First-principles data

1. Zr<sub>2</sub>Zn<sub>3</sub>(100) (P4/mbm), 9.7-Å-thick slab: r2SCAN+D3(BJ)-ATM calculated band gap 0.00 eV